Compound; System; Functional; Result
otherwise hydrogen-terminated Si(001) 2x1 surface; "reaction SiH3Cl(g) → SiH2Cl* + H* (dissociative adsorption; SiH2Cl goes to the Ge atom and H to the Si atom) at the two atoms of one dimer (bare Si and bare Ge), 2.36 nm² cell"; r2SCAN+rVV10; "length of the new Si-Ge bond in the product 2.37 Å; length of the new H-Si bond in the product 1.49 Å"
clean Ge(001)-(2×1) surface, εxx = εyy = +1.5%; reaction SiH2Cl2(g) → SiHCl2* + H* (dissociative adsorption) at the two atoms of one dimer (bare Ge and bare Ge), 2.64 nm² cell; r2SCAN+rVV10; "length of the new Si-Ge bond in the product 2.36 Å; length of the new H-Ge bond in the product 1.54 Å"